Computed values

According to r²SCAN+rVV10, CsMnPuS3 in Cmcm, No. 63 has an electron density of states mass of 1.8 m_e, an effective density of conduction states at 300 K of 6.2e+19 per cm³, a distance to the next conduction band of its spin of 0.04 eV, a distance to the conduction bottom of the other spin of 1.43 eV, a hole mass of 1.2 m_e and a hole density of states mass of 1.7 m_e.
At the r²SCAN+U level, Ca4Ti4O11 in Pm, No. 6 shows an electron density of states mass of 1.6 m_e, an effective density of conduction states at 300 K of 4.9e+19 per cm³, a distance to the next conduction band of its spin of 0.01 eV, a hole mass of 6.3 m_e, a hole density of states mass of 8.8 m_e and an effective density of valence states at 300 K of 6.5e+20 per cm³.